r2SCAN predicts that one impact of a neutral 25 eV Ar atom on silicon (111) capped with OH, one group per top silicon atom (incident along the normal, aimed at a point 0.1 Å from the highest Si atom, on a line that passes 0.70 Å from H 2.1 Å above the top and 0.18 Å from O 1.7 Å above the top, slab at 0 K) (remark: not checked against measurements; a longer run might end differently; one trajectory, not a mean) has a total-energy difference, final state (relaxed slab, departed species at rest) minus initial state (undisturbed slab, free projectile) of 5.26 eV. PBEsol on r²SCAN geometries predicts that one impact of a neutral 50 eV Ar atom on initially bare monoclinic HfO2(-111), after adding 10.7 HF per nm² (incident along the normal, on a line that passes 1.26 Å from H 0.3 Å below the top and 1.79 Å from F 0.2 Å below the top, slab at 0 K) (remark: not checked against measurements; a longer run might end differently; one trajectory, not a mean) has a total-energy difference, final state (relaxed slab, departed species at rest) minus initial state (undisturbed slab, free projectile) of 1.17 eV.